According to HSE06 ΔSCF on r2SCAN+rVV10 geometries, a C atom (in C4H8O; bonded to 2 H and 2 C; one of 2 alike) of reacted butanal (turned into C5H11O (with CH3 from the slab, on Si)) on non-crystalline SiO2 carrying 4.1 Si-CH3 terminations per nm² of surface (coverage 0.69 per nm²) (remark: not checked against measurements; one small patch, and a learned potential made the glass; other products may be lower) has a core-level C 1s binding-energy shift (relative to C bonded to 2 H and 2 C in gaseous butanal, 1.50 and 1.52 Å from its heavy neighbours) of -1.76 eV.